Simulation summary

At the r2SCAN meta-GGA level, the complex formed by a P substitutional on Si and a Zr-site vacancy in zircon (ZrSiO4) (global-minimum configuration found for each charge state) (remark: not checked against measurements) shows a relaxation volume ΔV_rel of the -3 charge state, Fermi energy at the valence band edge of 8.0 Å^3, a relaxation volume in charge state -3 with the Fermi level at the conduction band minimum of -5.2 Å^3, a linear strain dependence of the formation energy under in-plane biaxial tension on (001), defect charge -3, Fermi level pinned at the valence band edge of -125 meV/%, a dE_f/dε for uniaxial stress ∥ [100] (ε > 0 in tension, q = -3, E_F = E_VBM, min. over orientations) of -79 meV/% and a formation energy change per unit tensile strain under [100] uniaxial stress, highest value over orientations, q = -3, E_F at the valence band maximum of -40 meV/%.
According to RPBE//r²SCAN+rVV10, the reaction HBr(g) → HBr(surface, split or whole) on initially bare Cu2O(111) surface at HBr coverage of 9.7 nm⁻² (cell area 1.24 nm²) (remark: not checked against measurements; a rebuilt layer, which a real surface needn't reach) has a ΔE_r averaged over coverage from 0 to this value of -0.99 eV and an average reaction energy from 7.3 per nm² to this coverage of -0.71 eV.